Task: estimate the r²SCAN result for Al3Au2CuHf3 (P31m, trigonal).
Answer: density of states N(E) averaged over approximately E_F ± 0.4 eV 0.407 states/eV per atom

Task: estimate the MGGAC result for a (100)-oriented Cl2Cs2F4Pt surface (I4/mmm, tetragonal) (7.0 Å thick layer).
Answer: E_vac − E_CBM 4.26 eV

Q: What does PBEsol give for Zr incorporated on the Sn sublattice (ZrSn) in NiAs-type IrSn (P63/mmc, hexagonal) (with 6.25% zirconium)?
A: The density of states N(E) averaged over approximately E_F ± 0.4 eV is 0.469 states/eV per atom.

Task: estimate the rVV10 result for a neutral I vacancy in CoTeI (Pmmn) (24-atom cell).
Answer: density of states N(E) averaged over approximately E_F ± 0.4 eV 0.682 states/eV per atom